Calculated properties

Compound  System  Theory  Remark  Transition-state energy relative to the gas-phase reactant [eV]
step HCOOH* → COOH* + H* on DMBD-precovered Ru(0001) (1.3 DMBD/nm²)  1.59 nm² cell, dmbd: 2,3-dimethylbutadiene  r2SCAN+rVV10//rev-vdW-DF2  the same calculation in rev-vdW-DF2 missed its lab check on clean surfaces' barriers; any barrier to entering the layer is left out  -0.86